First-principles data

Formula; Space group; System; Method; Remark; Result
KNi2IO6; R3; -; PBEsol; "not the ground state; doubtful: the run may have ended in a false, metastable or unconverged electronic or spin state"; ΔH_f -0.7 eV atom⁻¹
C3Mo2V2; R3m; -; r2SCAN; -; "crystal density 7.453 g/cc; ⟨d_NN⟩ 2.079 Å; lattice parameter a 2.967 Å; unit-cell edge length c 28.91 Å; average first-shell bond length around the Mo site 2.148 Å"
CoNiP; P4/nmm; -; PBEsol; -; "average DOS within approximately ±0.2 eV of the Fermi level 0.210 states/eV per atom; G_H 95.55 GPa; Young's modulus (Voigt–Reuss–Hill average) 253.1 GPa; C11 316.4 GPa; C12 191.0 GPa; C13 175.4 GPa"
C4H20Cl6Ir2O6; P-1; -; rVV10; -; atomic volume 11 Å^3/atom
IrRu2Ti3; I4/mmm; ordered I4/mmm structure with 67% unlike-atom pairs; PET-MAD-S 1.6 (machine-learned potential); -; "polycrystalline transverse sound velocity 2.897 km/s; Θ_D (elastic) 391.9 K"
inverse perovskite AlNTi3; -; +3.6% [001] uniaxial strain, lateral dimensions fixed; MACE-MPA-0 (machine-learned potential); -; "energy difference ΔE with respect to the unstrained lattice 13.01 meV per atom; tension-positive uniaxial stress 7.912 GPa"
Al12CoPt3; P4/mmm; (001) plane strained biaxially by -2.25%; r2SCAN; -; "lattice parameter a 3.773 Å; unit-cell edge length c 15.68 Å; crystal density 7.198 g/cc; ⟨d_NN⟩ 2.655 Å; minimum distance from Pt to its nearest neighbors 2.668 Å; longest Pt–neighbour distance in the first coordination sphere 2.798 Å"
ordered SnS1.5Se0.25Te0.25; P3m1; -; SCAN+rVV10; -; atomic volume 25 Å^3/atom
MoZr8; I4/mmm; -; HSE06; -; ΔH_f 0.1 eV atom⁻¹
Al3Co3Ni2Ti2; P4mm; with the lattice vectors of Ti2Ru3Ni2Al3; MN15-L; doubtful; net spin moment 0.3 Bohr magnetons per atom
AuNi2Sn2; Pmma; -; PET-OMat-S (machine-learned potential); -; "G_H 42.64 GPa; Young's modulus (Voigt–Reuss–Hill average) 114.2 GPa; ν (Hill average) 0.339; longitudinal wave speed c_L in a polycrystal 4.033 km/s; polycrystalline transverse sound velocity 1.993 km/s; Θ_D (elastic) 258.7 K"
Al5GaInSb7; R3m; -; PET-OMAD-S (machine-learned potential); -; lowest optical phonon frequency at Γ (imaginary shown as negative) 25.17 cm⁻¹